{"compound": "Ca2LaNbO6", "space_group": "P21/c", "system": "+1% uniaxial strain along [001], other dimensions held", "method": "PBEsol", "energy relative to the unstrained cell [meV/atom]": 0.600, "uniaxial stress, positive in tension [GPa]": 1.784}
{"compound": "chalcopyrite CdSnAs2", "system": "+3% equibiaxial strain in (001), other strain components zero", "method": "HSE06", "energy relative to the unstrained cell [meV/atom]": 17.02, "mean in-plane stress, positive in tension [GPa]": 2.983}
{"compound": "Mo3Sb", "space_group": "Pm-3n", "system": "under biaxial strain of +1% in the (001) plane", "method": "PET-MAD-S 1.6 (machine-learned potential)", "energy relative to the unstrained cell [meV/atom]": 4.416, "mean in-plane stress, positive in tension [GPa]": 4.266}
{"compound": "PbGeSi4N8", "space_group": "I-4", "system": "shear strain of +4.5% between the [100] and [001] directions", "method": "r2SCAN", "energy relative to the unstrained cell [meV/atom]": 10.56, "shear stress [GPa]": 6.906}
{"compound": "MoCo4Al5", "space_group": "P4/mmm", "system": "-2% biaxial strain in the (100) plane", "method": "r2SCAN", "energy relative to the unstrained cell [meV/atom]": 8.910, "mean in-plane stress, positive in tension [GPa]": -5.818}
{"compound": "Ag2Mo2O7", "space_group": "P-1", "system": "under biaxial strain of -2% in the (100) plane", "method": "r2SCAN+rVV10", "energy relative to the unstrained cell [meV/atom]": 3.036, "mean in-plane stress, positive in tension [GPa]": -1.793}
{"compound": "Hf2NiSi2", "space_group": "C2/m", "system": "-1.2% biaxial strain in the (001) plane", "method": "PET-OMat-S (machine-learned potential)", "energy relative to the unstrained cell [meV/atom]": 4.713, "mean in-plane stress, positive in tension [GPa]": -4.112}
{"compound": "A15 V3Au", "system": "under biaxial strain of +1.5% in the (111) plane", "method": "r2SCAN", "remark": "doubtful", "energy relative to the unstrained cell [meV/atom]": 4.747}
{"compound": "Pb3Sn3Se4Te2", "space_group": "C2/m", "system": "shear strain of +6.75% between the [010] and [001] directions", "method": "SOGGA", "energy relative to the unstrained cell [meV/atom]": 6.156, "shear stress [GPa]": 0.942}
{"compound": "SnSSe", "space_group": "P63mc", "system": "+2% biaxial strain in the (0001) plane", "method": "rev-vdW-DF2", "energy relative to the unstrained cell [meV/atom]": 7.260, "mean in-plane stress, positive in tension [GPa]": 2.307}
{"compound": "NaBiTi2O6", "space_group": "R3", "system": "+2.4% biaxial strain in the (0001) plane", "method": "PBEsol", "energy relative to the unstrained cell [meV/atom]": 12.64, "mean in-plane stress, positive in tension [GPa]": 7.274}
{"compound": "Fe5Al3", "space_group": "Cmmm", "system": "under uniaxial strain of -0.75% in the [001] direction", "method": "PET-OMat-S (machine-learned potential)", "energy relative to the unstrained cell [meV/atom]": 0.471, "uniaxial stress, positive in tension [GPa]": -1.698}
{"compound": "GaVO4", "space_group": "Cmcm", "system": "under uniaxial strain of +1.5% in the [100] direction, other dimensions fixed", "method": "PBEsol", "energy relative to the unstrained cell [meV/atom]": 1.823, "uniaxial stress, positive in tension [GPa]": 3.821}
{"compound": "Pb2Mg2SSe3", "space_group": "P4mm", "system": "-1.5% biaxial strain in the (110) plane", "method": "PBEsol", "energy relative to the unstrained cell [meV/atom]": 5.486, "mean in-plane stress, positive in tension [GPa]": -2.414, "hole mass (harmonic mean over directions) [m_e]": 0.403}
{"compound": "C4H12Br4FeP", "space_group": "F-43m", "system": "under biaxial strain of +2% in the (001) plane", "method": "SevenNet-l3i5+D3(BJ) (machine-learned potential)", "energy relative to the unstrained cell [meV/atom]": 0.509, "mean in-plane stress, positive in tension [GPa]": 0.273}
{"compound": "Ta2W4Mo", "space_group": "R-3m", "system": "-2.4% uniaxial strain along [0001]", "method": "EAM (force field)", "energy relative to the unstrained cell [meV/atom]": 10.40, "uniaxial stress, positive in tension [GPa]": -8.751}